Calculations on AgCuMgF6 in P-31c (at 300 K) with r2SCAN meta-GGA yield a cubic forces at classical thermal displacements percent of harmonic of 23, a four phonon percent of heat carrying phonons scattering of 10 and a tunnelling percent of conductivity of 16.

With r²SCAN+U, we obtain for CuCrF6 in R-3 (at 600 K) a cubic forces at classical thermal displacements percent of harmonic of 27, a four phonon percent of heat carrying phonons scattering of 13 and a tunnelling percent of conductivity of 10.